Within revPBE, Na₄NiPdAs₄ (space group #12) is found to have a D(E) averaged from about 0.2 eV below to about 0.2 eV above EF of 0.166 states/eV per atom.